Al_Ti in BaSrTiSe4 (P21/m, monoclinic) (1 in 4) was studied in HSE06 (remark: doubtful), where its energy of substitution equals 2.04 eV.

The (100) facet of BaPt2Al2 (P4/nmm, tetragonal) (6.6 Å film) was studied in r2SCAN, where its mean nearest-neighbour distance equals 2.653 Å, its extent of the slab's atomic coordinates along the surface normal equals 4.879 Å and its min. internuclear distance equals 2.462 Å.

NiSnTe4 (P2/m, monoclinic) was studied in PBEsol, where its lattice parameter along the a axis equals 5.302 Å, its unit-cell parameter b equals 4.018 Å and its c lattice constant equals 7.223 Å.

Within HSE12, the (001) facet of VSnS4 (P21/c, monoclinic) (12.4 Å film) (remark: doubtful: this k-mesh is coarse for a metal) is found to have an E_vac − EF of 5.05 eV.

Within r2SCAN, the (010) facet of Sc3InN4 (Pmmn, orthorhombic) (11.3 Å film) is found to have a calculated band gap of 1.05 eV.

Within LDA, WMoS3Se (Pmc21, orthorhombic) (remark: doubtful: it includes the strain energy of another functional's geometry) is found to have a formation energy per atom of -0.96 eV/atom.

The (11-20) facet of Zr2NiP2 (P63/mmc, hexagonal) (3.7 Å film) was studied in HSE06, where its calculated band gap equals 0.00 eV.

Within HSE06, the (100) facet of EuCuOSe (P4/nmm, tetragonal) (5.9 Å film) is found to have a D(E) averaged from about 0.2 eV below to about 0.2 eV above EF of 0.302 states/eV per atom, a spin polarization near EF of 70.69 % and a maximum site-projected spin moment of 6.128 μB.

A (001) thin film of sodium antimony disulfide (about 11 Å thick, with Tl for the outermost Na) was studied in optB88-vdW, where its calculated smallest direct gap equals 0.258 eV.

Within AM05, a neutral H interstitial in Hf3Co2Ni2Si5 (Pmm2) (24-atom cell, from the pure elements) (remark: doubtful: it includes the strain energy of another functional's geometry) is found to have a formation energy E_f of 0.05 eV.

SnCo3Ge2 (P6/mmm, hexagonal) was studied in optPBE-vdW, where its D(E) averaged from about 0.4 eV below to about 0.4 eV above EF equals 0.547 states/eV per atom.

The (110) surface of Pd2NiAu (P4/mmm) (3.9 Å film) was studied in PBEsol, where its D(E) averaged from about 0.2 eV below to about 0.2 eV above EF equals 1.335 states/eV per atom, its spin polarization near EF equals -65.27 % and its maximum site-projected spin moment equals 1.002 μB.

Within AM05, La_Hf (13-fold site) in Hf5Te4 (I4/m, tetragonal) (6.67% La) is found to have a D(E) averaged from about 0.4 eV below to about 0.4 eV above EF of 0.641 states/eV per atom.

Within PET-OMat-S (machine-learned potential), LaZnRhGe2 (I-4m2, tetragonal) is found to have a G_VRH of 42.84 GPa, a VRH Young's modulus of 111.9 GPa, a stiffness matrix element C11 of 148.7 GPa, a stiffness matrix element C12 of 62.02 GPa, a stiffness matrix element C13 of 75.59 GPa and a stiffness matrix element C33 of 144.4 GPa.

Within PBEsol, TlInTiF6 (Cm, monoclinic) is found to have a volume per atom of 16.2 Å3/atom.

Within r2SCAN, neutral Vac_Y in Y3Rh3In2 (P63/mcm, hexagonal) (32-atom cell) is found to have a D(E) averaged from about 0.4 eV below to about 0.4 eV above EF of 0.592 states/eV per atom.